Formula, System, Method, Remark, Stable charge across the gap of Si [e]
an O vacancy with added N near the interface of SiO2 on Si(001) (model 3), 5.6 Å into the amorphous SiO2 from interface 1, r2SCAN meta-GGA, one site in one model; shallow levels aren't counted, -1
regular Si atom (as a self-trapping site) near the interface of HfO2/SiO2 on Si(110), "1.6 Å inside a-SiO₂, from interface 3, the second interface of SiO₂ with HfO₂, at a 4-fold O-coordinated site", r2SCAN meta-GGA, one site in one model; shallow levels aren't counted, 0.00
interstitial H near the interface of Si2N2O on Si(001), "0.4 Å into the amorphous Si2N2O from interface 2, bonded to 1 N at charge +1, bonded to 1 N at charge -1", HSE06 hybrid DFT, one site in one model; shallow levels aren't counted, 1